DFT results

According to DFT-r2SCAN, the 197Au Mössbauer spectrum of Sr3Au2Al9 (Immm) has a gold quadrupole splitting Δ of 0.99 mm/s, an electric field gradient Vzz at Au of 8.41 ×10²¹ V/m² and an electric field gradient asymmetry η at the gold nucleus of 0.83. According to DFT-r2SCAN, the Mössbauer hyperfine parameters of 193Ir in SrZrTiIr2 (#119) has an iridium quadrupole splitting Δ of -4.80 mm/s, an electric field gradient Vzz at Ir of -30.9 ×10²¹ V/m² and an electric field gradient asymmetry η at the iridium nucleus of 0.18. According to DFT-r2SCAN, the Mössbauer hyperfine parameters of 193Ir in Nb6Rh5Ir (#71) has an iridium quadrupole splitting Δ of 0.49 mm/s, an electric field gradient Vzz at Ir of 3.16 ×10²¹ V/m² and an electric field gradient asymmetry η at the iridium nucleus of 0.17. At the DFT-r2SCAN level, the Mössbauer hyperfine parameters of 197Au in Ba6AuZn2N (#14) shows a gold quadrupole splitting Δ of 0.37 mm/s, an electric field gradient Vzz at Au of 3.44 ×10²¹ V/m² and an electric field gradient asymmetry η at the gold nucleus of 0.37. According to DFT-r2SCAN, the Mössbauer hyperfine parameters of 197Au in La3AuGa3Ge2 (#189) has a gold quadrupole splitting Δ of -0.71 mm/s, an electric field gradient Vzz at Au of -6.68 ×10²¹ V/m² and an electric field gradient asymmetry η at the gold nucleus of 0.00. At the DFT-r2SCAN level, the Mössbauer hyperfine parameters of 197Au in Ti2AuAl (#123) shows a gold quadrupole splitting Δ of -2.91 mm/s, an electric field gradient Vzz at Au of -27.4 ×10²¹ V/m² and an electric field gradient asymmetry η at the gold nucleus of 0.00. At the DFT-r2SCAN level, the Mössbauer hyperfine parameters of 193Ir in La5Ir2Cu (#140) shows an iridium quadrupole splitting Δ of -1.79 mm/s, an electric field gradient Vzz at Ir of -10.7 ×10²¹ V/m² and an electric field gradient asymmetry η at the iridium nucleus of 0.73. At the r2SCAN+rVV10 level, the Mössbauer hyperfine parameters of 197Au in LaAuTeS (#57) shows a gold quadrupole splitting Δ of 3.42 mm/s, an electric field gradient Vzz at Au of 31.8 ×10²¹ V/m² and an electric field gradient asymmetry η at the gold nucleus of 0.32. At the DFT-r2SCAN level, the 193Ir Mössbauer spectrum of VIr2Al8 (Immm) shows an iridium quadrupole splitting Δ of -2.84 mm/s, an electric field gradient Vzz at Ir of -18.0 ×10²¹ V/m² and an electric field gradient asymmetry η at the iridium nucleus of 0.37. According to DFT-r2SCAN, the Mössbauer hyperfine parameters of 193Ir in IrPt3Si4 (#6) has an iridium quadrupole splitting Δ of -1.16 mm/s, an electric field gradient Vzz at Ir of -7.47 ×10²¹ V/m² and an electric field gradient asymmetry η at the iridium nucleus of 0.24. According to r2SCAN+rVV10, the Mössbauer hyperfine parameters of 193Ir in Ti2IrTe6 (#12) has an iridium quadrupole splitting Δ of 1.59 mm/s, an electric field gradient Vzz at Ir of 10.3 ×10²¹ V/m² and an electric field gradient asymmetry η at the iridium nucleus of 0.17. At the DFT-r2SCAN level, the Mössbauer hyperfine parameters of 197Au in YMg4Au2 (#136) shows a gold quadrupole splitting Δ of 0.66 mm/s, an electric field gradient Vzz at Au of 5.85 ×10²¹ V/m² and an electric field gradient asymmetry η at the gold nucleus of 0.66. According to DFT-r2SCAN, the Mössbauer hyperfine parameters of 197Au in AuGa8 (#139) has a gold quadrupole splitting Δ of -0.10 mm/s, an electric field gradient Vzz at Au of -0.96 ×10²¹ V/m² and an electric field gradient asymmetry η at the gold nucleus of 0.00. According to r2SCAN+rVV10, the Mössbauer hyperfine parameters of 193Ir in BaIrGa (#129) has an iridium quadrupole splitting Δ of 4.11 mm/s, an electric field gradient Vzz at Ir of 26.6 ×10²¹ V/m² and an electric field gradient asymmetry η at the iridium nucleus of 0.00. At the DFT-r2SCAN level, the 197Au Mössbauer spectrum of PtAgAu (C2/m) shows a gold quadrupole splitting Δ of -0.72 mm/s, an electric field gradient Vzz at Au of -6.60 ×10²¹ V/m² and an electric field gradient asymmetry η at the gold nucleus of 0.38. According to DFT-r2SCAN, the Mössbauer hyperfine parameters of 193Ir in MgIrB (#180) has an iridium quadrupole splitting Δ of 4.51 mm/s, an electric field gradient Vzz at Ir of 29.3 ×10²¹ V/m² and an electric field gradient asymmetry η at the iridium nucleus of 0.05. According to DFT-r2SCAN, the Mössbauer hyperfine parameters of 193Ir in ErIr3B2 (#191) has an iridium quadrupole splitting Δ of 2.77 mm/s, an electric field gradient Vzz at Ir of 17.3 ×10²¹ V/m² and an electric field gradient asymmetry η at the iridium nucleus of 0.49. At the DFT-r2SCAN level, the Mössbauer hyperfine parameters of 197Au in ScRuAuZn (#47) shows a gold quadrupole splitting Δ of 2.92 mm/s, an electric field gradient Vzz at Au of 27.4 ×10²¹ V/m² and an electric field gradient asymmetry η at the gold nucleus of 0.16. According to DFT-r2SCAN, the Mössbauer hyperfine parameters of 197Au in Sc3Ni2Au (#123) has a gold quadrupole splitting Δ of -0.76 mm/s, an electric field gradient Vzz at Au of -7.18 ×10²¹ V/m² and an electric field gradient asymmetry η at the gold nucleus of 0.00. According to DFT-r2SCAN, the Mössbauer hyperfine parameters of 193Ir in Sr3IrN3 (#176) has an iridium quadrupole splitting Δ of -0.60 mm/s, an electric field gradient Vzz at Ir of -3.86 ×10²¹ V/m² and an electric field gradient asymmetry η at the iridium nucleus of 0.04. According to DFT-r2SCAN, the 197Au Mössbauer spectrum of BaAu2 (I41/amd) has a gold quadrupole splitting Δ of 3.57 mm/s, an electric field gradient Vzz at Au of 32.6 ×10²¹ V/m² and an electric field gradient asymmetry η at the gold nucleus of 0.43. At the DFT-r2SCAN level, the Mössbauer hyperfine parameters of 197Au in Sc4NiRh2Au (#166) shows a gold quadrupole splitting Δ of -0.23 mm/s, an electric field gradient Vzz at Au of -2.15 ×10²¹ V/m² and an electric field gradient asymmetry η at the gold nucleus of 0.00. According to DFT-r2SCAN, the Mössbauer hyperfine parameters of 193Ir in KSr3IrO6 (#167) has an iridium quadrupole splitting Δ of -5.71 mm/s, an electric field gradient Vzz at Ir of -37.0 ×10²¹ V/m² and an electric field gradient asymmetry η at the iridium nucleus of 0.00. According to DFT-r2SCAN, the Mössbauer hyperfine parameters of 197Au in CuAuSe2S2 (#11) has a gold quadrupole splitting Δ of 2.42 mm/s, an electric field gradient Vzz at Au of 22.7 ×10²¹ V/m² and an electric field gradient asymmetry η at the gold nucleus of 0.16. According to DFT-r2SCAN, the Mössbauer hyperfine parameters of 197Au in Ca2PdAuAs2 (#187) has a gold quadrupole splitting Δ of 3.85 mm/s, an electric field gradient Vzz at Au of 36.3 ×10²¹ V/m² and an electric field gradient asymmetry η at the gold nucleus of 0.00. At the DFT-r2SCAN level, the Mössbauer hyperfine parameters of 193Ir in hexagonal perovskite Ba3NiIr2O9 shows an iridium quadrupole splitting Δ of -0.84 mm/s, an electric field gradient Vzz at Ir of -5.42 ×10²¹ V/m² and an electric field gradient asymmetry η at the iridium nucleus of 0.00. At the r2SCAN+rVV10 level, the Mössbauer hyperfine parameters of 197Au in AuSn4Sb2 (#12) shows a gold quadrupole splitting Δ of -1.20 mm/s, an electric field gradient Vzz at Au of -10.9 ×10²¹ V/m² and an electric field gradient asymmetry η at the gold nucleus of 0.47. According to r2SCAN+rVV10, the 197Au Mössbauer spectrum of Sr2CaAuN (P4/mmm) has a gold quadrupole splitting Δ of 0.80 mm/s, an electric field gradient Vzz at Au of 7.59 ×10²¹ V/m² and an electric field gradient asymmetry η at the gold nucleus of 0.00. According to DFT-r2SCAN, the 197Au Mössbauer spectrum of Mg8AgAu2 (C2/m) has a gold quadrupole splitting Δ of 1.17 mm/s, an electric field gradient Vzz at Au of 11.0 ×10²¹ V/m² and an electric field gradient asymmetry η at the gold nucleus of 0.15. According to DFT-r2SCAN, the Mössbauer hyperfine parameters of 197Au in BaSr2Au (#166) has a gold quadrupole splitting Δ of 0.26 mm/s, an electric field gradient Vzz at Au of 2.43 ×10²¹ V/m² and an electric field gradient asymmetry η at the gold nucleus of 0.00. At the DFT-r2SCAN level, the 197Au Mössbauer spectrum of Nb3Mo2Au (P4/mmm) shows a gold quadrupole splitting Δ of -1.54 mm/s, an electric field gradient Vzz at Au of -14.5 ×10²¹ V/m² and an electric field gradient asymmetry η at the gold nucleus of 0.00. At the r2SCAN+rVV10 level, the Mössbauer hyperfine parameters of 193Ir in IrHCl4 (#15) shows an iridium quadrupole splitting Δ of 0.88 mm/s, an electric field gradient Vzz at Ir of 5.70 ×10²¹ V/m² and an electric field gradient asymmetry η at the iridium nucleus of 0.15.